First-principles data

[transition-state theory on r2SCAN+rVV10] amorphous GeSe, reaction Ge-Se + NH3 → Ge-NH2 + H-Se of one molecule with one Ge-Se bond, at one 2.4 Å bond picked as typical, with the attacked Ge bonded to 2 Se and 2 Ge, and the leaving Se to 2 Ge at an angle of 96° to the bond (remark: not checked against measurements; a learned potential made the glass; other bonds change too; may be several orders of magnitude too high; the highest of 2 saddles; includes the molecule's move from another atom, where it may react more easily; rough, as the saddle's unstable mode wasn't resolved; the attacked bond doesn't fully break; no tunnelling or back reaction): log10(k/s⁻¹) at 25 °C, with the molecule already next to the bond = -15.8
[r2SCAN+rVV10] SiO2(101) (α-cristobalite, 4.9 single silanols/nm²), band of the bend of HfH bonded to two Cl and two O (mixed with the motion of the slab's own bonds; Si-O stretch of OH bonded to Hf and Si; one mode per cell) at the reacting site after the step O-HfCl3* + H2 → O-HfHCl2* + HCl (earlier: HfCl4 binds at O-H and loses Cl as HCl), 1.6 nm² cell (remark: such values missed their lab check in r2SCAN+rVV10; the product may have lower forms; less sure, as it couples to atoms that were held): band position (harmonic approximation) = 756 cm^-1, harmonic frequency of the deuterated isotopologue (D replacing H) = 556 cm^-1
[r2SCAN with half a core hole] amorphous indium zinc oxide with an atomic In:Zn ratio of 1:1, O atom (neighbours Zn at 2.03 Å (which has 4 O), In at 2.12 Å (6 O), In at 2.12 Å (5 O), In at 2.54 Å (5 O)), defect-free, quenched sample 5, 1 eV broadening, energy scale calibrated to ZnO's measured peak (remark: not checked against measurements; a learned potential made the glass): oxygen K-edge photoabsorption cross section at peak 1 of 3 = 0.98 Mb, O K-edge absorption cross section at the 2nd of 3 peaks = 0.94 Mb, O K-edge XANES peak cross-section (peak 3 of 3) = 0.55 Mb
[r2SCAN+rVV10] bare Al(111), surface Al atom (bonded to 9 Al, and to O of the adsorbate; level with the adsorbate-free surface's top heavy atom; one of 2 alike) beside reacted Mo(CO)6 (split into C6MoO5 (on Al) and O (on Al)), coverage 0.91 per nm² (remark: other products may be lower): d_min(Al–Al) = 2.72 Å, largest bonded Al–Al distance = 2.91 Å, r(Al_surf–O_ads) = 1.81 Å
[hybrid DFT (HSE06)] zinc-blende ZnS, Pt at an interstitial site (remark: a lower state may be missing; a charge may not be stable; this method missed its lab check on levels): emission FWHM at room temperature for electron capture in charge state +1 = 0.34 eV
[DFT (r2SCAN)] amorphous gallium zinc oxide with an atomic Ga:Zn ratio of 1:2, O atom (bonded to 3 Zn; 2.78 Å from the defect) at interstitial H (charge +1; as a hydroxyl; nearest metals Zn at 2.4 Å, Zn at 2.4 Å, Zn at 2.4 Å, Ga at 2.6 Å and Zn at 2.8 Å) (remark: such values missed their lab check; a learned potential made the glass; includes a lasting rearrangement of the glass): ¹⁷O quadrupolar coupling constant C_Q = 3.73 MHz, EFG asymmetry parameter η = 0.49
[DFT (PBEsol)] bare (111)-oriented Ir, band of the symmetric C-H stretch of CH3 bonded to Ir (one mode per cell) at the reacting site after the step GaMe3 → GaMe2* + Me*, 1.0 nm² cell (remark: the product may have lower forms): mean internuclear distance r of the bonds taking part in the stretch = 1.103 Å
[binary-encounter-Bethe (BEB) theory on G0W0 levels//ωB97X-D3(BJ)] gaseous Nb(NH2)5, name: pentaamidoniobium (remark: not checked against measurements): total electron ionization cross section at 70 eV = 21.1 Å², total electron ionization cross section at 100 eV = 20.5 Å², total electron ionization cross section at 200 eV = 16.3 Å², total electron ionization cross section at 500 eV = 9.61 Å², total electron ionization cross section at 1000 eV = 5.83 Å²